First-principles data

When the aqueous conversion of [Zn(C2H3O2)2(H2O)4] (octahedral, singlet, ligand bound by 2 carboxyl O) to [Zn(C2H3O2)2(H2O)3] (octahedral, singlet, ligand bound by 3 carboxyl O) (balanced by liquid water; ligand, in any protonation state: acetate) is calculated with LC-ωPBE-D3(BJ)/SMD//B3LYP-D4 with no outer waters (remark: not checked against measurements), the standard Gibbs energy change at 25 °C is -9.8 kJ/mol.
We ran r2SCAN-D4/SMD//B3LYP-D4 with no outer waters on the aqueous conversion of [MoF6(H2O)] (capped trigonal prismatic, singlet) to [MoF6(H2O)2] (dodecahedral, singlet) (balanced by liquid water) (remark: not checked against measurements) and found that its standard Gibbs energy change at 25 °C is 14.7 kJ/mol.
When the aqueous conversion of [In(C2HO4)(H2O)6]²⁺ (pentagonal bipyramidal, singlet, ligand bound by 1 carboxyl O, protonated at carboxyl O) to [In(C2HO4)(H2O)4]²⁺ (octahedral, singlet, ligand bound by 2 carboxyl O, protonated at carboxyl O) (balanced by liquid water; ligand, in any protonation state: oxalate) is calculated with LC-ωPBE-D3(BJ)/SMD//B3LYP-D4 with no outer waters (remark: not checked against measurements), the standard Gibbs energy change at 25 °C is -29.0 kJ/mol.
When the aqueous conversion of [In(C2F3O2)(H2O)5]²⁺ (octahedral, singlet, ligand bound by 1 carboxyl O) to [In(C2F3O2)(H2O)6]²⁺ (capped trigonal prismatic, singlet, ligand bound by 1 carboxyl O) (balanced by liquid water; ligand, in any protonation state: trifluoroacetate) is calculated with ωB97M-V/SMD//B3LYP-D4 with 12 explicit outer waters and a learned potential's vibrations (remark: not checked against measurements; unsure by about 10 kJ/mol), the standard Gibbs energy change at 25 °C is 23.0 kJ/mol.
We ran r2SCAN-D4/SMD//B3LYP-D4 with no outer waters on the aqueous conversion of [Hf(C2H3O2)(OH)4(H2O)]⁻ (octahedral, singlet, ligand bound by 1 carboxyl O) to [Hf(C2H3O2)(OH)4]⁻ (octahedral, singlet, ligand bound by 2 carboxyl O) (balanced by liquid water; ligand, in any protonation state: acetate) (remark: not checked against measurements) and found that its standard Gibbs energy change at 25 °C is 3.7 kJ/mol.
When the aqueous conversion of [B(C4H4O6)(OH)] (trigonal planar, singlet, ligand bound by 2 alcohol O, protonated at carboxyl O ×2) to [B(C4H5O6)(OH)2] (trigonal planar, singlet, ligand bound by 1 alcohol O, protonated at alcohol O and carboxyl O ×2) (balanced by liquid water; ligand, in any protonation state: L-tartrate) is calculated with ωB97M-V/SMD//B3LYP-D4 with no outer waters (remark: not checked against measurements), the standard Gibbs energy change at 25 °C is 8.3 kJ/mol.
When the aqueous conversion of [TiO(H3SiO4)2(H2O)3] (distorted octahedral, singlet, ligand bound by 2 O, protonated at O ×6) to [Ti(H3SiO4)2(OH)2(H2O)] (trigonal bipyramidal, singlet, ligand bound by 2 O, protonated at O ×6) (balanced by liquid water; ligand, in any protonation state: silicate) is calculated with PBE0-D3(BJ)/SMD//B3LYP-D4 with no outer waters (remark: not checked against measurements), the standard Gibbs energy change at 25 °C is -20.1 kJ/mol.
We ran ωB97M-V/SMD//B3LYP-D4 with 12 explicit outer waters and a learned potential's vibrations on the aqueous conversion of [Sc(H2PO4)(H2O)5]²⁺ (octahedral, singlet, ligand bound by 1 phosphoryl O, protonated at phosphoryl O ×2) to [Sc(H2PO4)(H2O)7]²⁺ (square antiprismatic, singlet, ligand bound by 1 phosphoryl O, protonated at phosphoryl O ×2) (balanced by liquid water; ligand, in any protonation state: phosphate) (remark: not checked against measurements; unsure by about 10 kJ/mol) and found that its standard Gibbs energy change at 25 °C is 2.0 kJ/mol.